Compound	Case	Method	Remark	Gallium-71 quadrupolar coupling C_Q [MHz]
amorphous InGaZnO4 of low density (4.75 g/cm³)	Ga atom (bonded to 4 O at 1.83 to 1.88 Å), defect-free, quenched sample 1	HSE06 on r2SCAN geometries	such values missed their lab check; a learned potential made the glass	-14.1